First-principles data

r2SCAN meta-GGA gives the Ru(101̄1) surface vacancy (hcp phase) (in a larger cell of 144 sites, ideal cut, lowest-energy termination) (remark: not checked against measurements; may include the magnetism of the slab's underside; uses lower magnetic states in which it wasn't relaxed) a formation energy (against the bulk) of 1.18 eV.